DFT results

Calculations on Al4Mn(121) surface [I4/m] with r2SCAN yield a surface energy of 1.0 J/m2.
Calculations on Nb7Sr6O21 [R-3] with r2SCAN yield a spin polarisation of the current, negative for the minority spin of 0.00 %, a lowest plasma frequency of any direction of 3.68 eV, a highest plasma frequency of any direction of 3.76 eV, a resistivity times mean free path of 20.7 10⁻¹⁶ Ω m², a resistivity times mean free path, along the best axis of 20.2 10⁻¹⁶ Ω m² and a resistivity times mean free path, along the worst axis of 21.6 10⁻¹⁶ Ω m².
Calculations on Mg2Ge3O8 [P4332] (temperature: 300) with Boltzmann equation in r2SCAN yield a mean lattice thermal conductivity in r2SCAN at 300 K of 12.23 W/(m K), a lattice thermal conductivity in its worst direction at 300 K by the Boltzmann equation in r2SCAN of 12.23 W/(m K), a ratio of the best direction's lattice thermal conductivity to the worst's at 300 K by the Boltzmann equation in r2SCAN of 1.00, a mean width of the phonons, as a share of their frequency, at 300 K by the Boltzmann equation in r2SCAN of 1.34 % and a share of the lattice thermal conductivity that is tunnelling between modes at 300 K by the Boltzmann equation in r2SCAN of 5.31 %.
With r2SCAN, we obtain for La3GaO6 [Cmc21] a density of 6.12 g/cm³, an energy above competing phases of -6 meV/atom and a cohesive energy of 6.51 eV/atom.
With r2SCAN+U, we obtain for NiGeO3 [R-3] a largest atomic moment of 1.70 μB, a magnetisation of 0.00 T and a lead of parallel spins over the best other order of -3 meV per magnetic atom.
With r2SCAN, we obtain for Ti5Ge2Sb2 [Cmce] a ratio of the second-greatest to the greatest of the three principal plasma energies of 0.98, a share of sunlight that a flat surface absorbs of 49 %, a transmittance of daylight through a film 10 nm thick of 31 %, a plasmonic quality −ε1/ε2 at 633 nm of 0.00, a reflectance at 633 nm of 44 % and a contrast of the reflectance between polarisations at 633 nm of 1 points.
Calculations on Ce4C2Cl5 [Immm] with r2SCAN yield a calculated band gap of 0.0 eV.
Calculations on Cu3BiSe4 [I-42m] with HSE06 yield a calculated band gap of 0.0 eV.